Calculations on a free-standing (010) film of 6 cation layers cut from monoclinic (P21/c) ZrO2 (at +1.5% biaxial strain, bare) with one-shot HSE06 on r2SCAN+rVV10 orbitals and geometries (remark: this method missed its lab check; the k-mesh can miss a band edge) yield an ionization energy from the bulk VBM averaged over both surfaces of 8.77 eV.
Calculations on a freestanding Hf$_{0.5}$Zr$_{0.5}$O$_2$ membrane with ($\bar{1}$11) faces and 2 cation layers, derived from the monoclinic P21/c polymorph (Hf and Zr ordered on alternating planes, unpassivated) with r2SCAN+rVV10 (remark: the same calculation in HSE06 missed its lab check; the k-mesh can miss a band edge) yield a bulk-based ionization potential (IP) of the surface with higher E$_{vac}$ of 7.05 eV and an ionization energy from the bulk VBM at the surface with the lower vacuum level of 6.99 eV.
With r2SCAN+rVV10, we obtain for a freestanding (001)-oriented brookite (Pbca) TiO$_2$ film 6 cation layers thick (hkl in the 9.2 × 5.4 × 5.1 Å cell setting, 2 HF/50 Å² adsorbed on each face) (remark: not checked against measurements; sensitive to the arrangement of H; the k-mesh can miss a band edge) an ionisation potential averaged over the two faces of 7.97 eV, a mean electron affinity of the two faces of 5.25 eV and a computed E$_g$ (counting any surface states) of 2.7 eV.
With r2SCAN+rVV10, we obtain for a free-standing (-101) film of 8 cation layers cut from monoclinic (P21/c) HfO2 (with 2 H2O taken up on each face per 35 Å² cell) (remark: the same calculation in HSE06 missed its lab check; sensitive to the arrangement of H; the k-mesh can miss a band edge) an ionization energy from the bulk VBM averaged over both surfaces of 6.55 eV.
With one-shot HSE06 on r2SCAN+rVV10 orbitals and geometries, we obtain for an unsupported 4-cation-layer slab model of the rutile (P42/mnm) SnO$_2$ (110) surface (2×1 cell, with 2 × (O replaced by 2 F) on each face per 43 Å² cell) (remark: not checked against measurements; the k-mesh can miss a band edge) an ionisation potential averaged over the two faces of 10.84 eV.
With one-shot HSE06 on r2SCAN+rVV10 orbitals and geometries, we obtain for a free-standing wurtzite (P6_3mc) ZnO(11$\bar{2}$0) slab with 10 cation layers (29 Å² surface cell, 1 H$_2$O added to each of the top and bottom faces) (remark: this method missed its lab check; sensitive to the arrangement of H; the k-mesh can miss a band edge) an ionization energy from the bulk VBM averaged over both surfaces of 7.40 eV.